DFT results

| formula | space group | functional | result |
|---|---|---|---|
| TlBiHg₄S₄ | F4̄3m, cubic | r²SCAN+rVV10 | mass density 5.90 g/cm3; energy relative to the most stable decomposition products 319 meV atom⁻¹; crystal binding energy relative to isolated atoms 2.00 eV per atom; density of states at the Fermi level 0.03 per eV per atom |
| Mg₃VO₄ | P6₃/mmc, hexagonal | HSE | calculated VBM–CBM gap 2.76 eV |